DFT results

CeAuSb (space group P63/mmc) by HSE06 → calculated energy gap 0.0 eV
C22H26CuF6N6O2Si (space group P-1) by r²SCAN+rVV10 → calculated energy gap 1.9 eV